DFT results

With r²SCAN, we obtain for YPdIn6 (space group P4/mmm) a partial DOS of Y 4d states at EF per eV and Y atom of 0.58, a partial DOS of Pd 4d states at EF per eV and Pd atom of 0.14, a partial DOS of In 5s states at EF per eV and In atom of 0.085 and a partial DOS of In 5p states at EF per eV and In atom of 0.16.
With r²SCAN, we obtain for AsPdSr (space group #109) a partial DOS of Sr 4d states at EF per eV and Sr atom of 0.20, a partial DOS of Pd 4d states at EF per eV and Pd atom of 0.33, a partial DOS of As 4s states at EF per eV and As atom of 0.017 and a partial DOS of As 4p states at EF per eV and As atom of 0.55.
With r2SCAN+rVV10, we obtain for MnTa2NbS8 (space group Pmm2) a partial DOS of Mn 3d states at EF per eV and Mn atom of 0.49, a partial DOS of Ta 5d states at EF per eV and Ta atom of 0.85, a partial DOS of Nb 4d states at EF per eV and Nb atom of 1.44 and a partial DOS of S 3p states at EF per eV and S atom of 0.14.
Calculations on NbCo4Zn (space group F-43m) with r²SCAN yield a partial DOS of Nb 4d states at EF per eV and Nb atom of 0.96, a partial DOS of Co 3d states at EF per eV and Co atom of 1.28 and a partial DOS of Zn 3d states at EF per eV and Zn atom of 0.016.
Calculations on CdF6KRb2 (space group #14) with r²SCAN yield a partial DOS of Cd 4d states at EF per eV and Cd atom of 1.61 and a partial DOS of F 2p states at EF per eV and F atom of 1.15.
With r²SCAN, we obtain for AuRu2Y5 (space group #140) a partial DOS of Y 4d states at EF per eV and Y atom of 0.82, a partial DOS of Ru 4d states at EF per eV and Ru atom of 0.33 and a partial DOS of Au 5d states at EF per eV and Au atom of 0.056.
With r2SCAN+rVV10, we obtain for CaIrSiSr (space group #160) a partial DOS of Sr 4d states at EF per eV and Sr atom of 0.71, a partial DOS of Ca 3d states at EF per eV and Ca atom of 0.45, a partial DOS of Ir 5d states at EF per eV and Ir atom of 0.65 and a partial DOS of Si 3p states at EF per eV and Si atom of 0.80.
With r²SCAN, we obtain for Ru2ScV (space group #123) a partial DOS of Sc 3d states at EF per eV and Sc atom of 0.15, a partial DOS of V 3d states at EF per eV and V atom of 0.50 and a partial DOS of Ru 4d states at EF per eV and Ru atom of 0.16.